Computed values

With r2SCAN+U, we obtain for PbVO$_3$ (P4mm, no. 99) a lead electric field gradient (V$_{zz}$) of -22.7 ×10²¹ V/m², a η of the EFG at Pb of 0.00, a vanadium electric field gradient (V$_{zz}$) of 9.71 ×10²¹ V/m², a η of the EFG at V of 0.00, a V quadrupolar coupling magnitude of 12.2 MHz and a highest nuclear quadrupole resonance frequency of vanadium of 2.62 MHz. Calculations on KZnUTe$_3$ (P2$_1$/m, no. 11) with r2SCAN+rVV10 yield a potassium electric field gradient (V$_{zz}$) of 0.92 ×10²¹ V/m², a η of the EFG at K of 0.28, a K quadrupolar coupling magnitude of 1.33 MHz, a highest nuclear quadrupole resonance frequency of potassium of 0.676 MHz, a zinc electric field gradient (V$_{zz}$) of -1.76 ×10²¹ V/m² and a η of the EFG at Zn of 0.08. With r2SCAN+rVV10, we obtain for ordered RbNaPSe$_3$ (C2/m, no. 12) a rubidium electric field gradient (V$_{zz}$) of -4.69 ×10²¹ V/m², a η of the EFG at Rb of 0.63, a Rb quadrupolar coupling magnitude of 15.1 MHz, a highest nuclear quadrupole resonance frequency of rubidium of 8.05 MHz, a sodium electric field gradient (V$_{zz}$) of 0.045 ×10²¹ V/m² and a η of the EFG at Na of 0.53. With r2SCAN meta-GGA, we obtain for In2SnO5 (Cmcm) a tin electric field gradient (V$_{zz}$) of 10.1 ×10²¹ V/m², a η of the EFG at Sn of 0.44, an indium electric field gradient (V$_{zz}$) of 4.76 ×10²¹ V/m², a η of the EFG at In of 0.03, an In quadrupolar coupling magnitude of 88.9 MHz and a highest nuclear quadrupole resonance frequency of indium of 14.8 MHz. With r2SCAN+rVV10, we obtain for Te$_3$Se (C2/m, no. 12) a selenium electric field gradient (V$_{zz}$) of -29.1 ×10²¹ V/m² and a η of the EFG at Se of 0.23. With r2SCAN+U, we obtain for ordered Ba$_{0.75}$Sr$_{0.25}$CoO$_3$ (Pmm2, no. 25) a strontium electric field gradient (V$_{zz}$) of 6.44 ×10²¹ V/m², a η of the EFG at Sr of 0.11, a Sr quadrupolar coupling magnitude of 47.5 MHz and a highest nuclear quadrupole resonance frequency of strontium of 7.91 MHz. With r2SCAN+rVV10, we obtain for SrSnSeS (Pmm2, no. 25) a strontium electric field gradient (V$_{zz}$) of -1.23 ×10²¹ V/m², a η of the EFG at Sr of 0.20, a Sr quadrupolar coupling magnitude of 9.10 MHz, a highest nuclear quadrupole resonance frequency of strontium of 1.51 MHz, a tin electric field gradient (V$_{zz}$) of -1.79 ×10²¹ V/m² and a η of the EFG at Sn of 0.00. Calculations on SrC18 (P-62m) with r2SCAN+rVV10 yield a strontium electric field gradient (V$_{zz}$) of -8.07 ×10²¹ V/m², a η of the EFG at Sr of 0.00, a Sr quadrupolar coupling magnitude of 59.5 MHz and a highest nuclear quadrupole resonance frequency of strontium of 9.92 MHz. With r2SCAN meta-GGA, we obtain for Ba$_2$Pd$_6$BSb (R$\bar{3}$m, no. 166) a barium electric field gradient (V$_{zz}$) of -0.33 ×10²¹ V/m², a η of the EFG at Ba of 0.00, a Ba quadrupolar coupling magnitude of 1.89 MHz, a highest nuclear quadrupole resonance frequency of barium of 0.945 MHz, a palladium electric field gradient (V$_{zz}$) of -5.71 ×10²¹ V/m² and a η of the EFG at Pd of 0.52. Calculations on C14H20BClFeOSn (P-1) with r2SCAN+rVV10 yield an iron electric field gradient (V$_{zz}$) of 10.9 ×10²¹ V/m², a η of the EFG at Fe of 0.14, a tin electric field gradient (V$_{zz}$) of 44.3 ×10²¹ V/m², a η of the EFG at Sn of 0.05, a boron electric field gradient (V$_{zz}$) of 3.78 ×10²¹ V/m² and a η of the EFG at B of 0.56. With r2SCAN meta-GGA, we obtain for NiSiSe (Pca21) a selenium electric field gradient (V$_{zz}$) of 2.51 ×10²¹ V/m² and a η of the EFG at Se of 0.64. Calculations on MgAg$_6$Al$_3$ (P2$_1$/m, no. 11) with r2SCAN meta-GGA yield a magnesium electric field gradient (V$_{zz}$) of -0.51 ×10²¹ V/m², a η of the EFG at Mg of 0.72, a Mg quadrupolar coupling magnitude of 2.46 MHz and a highest nuclear quadrupole resonance frequency of magnesium of 0.681 MHz.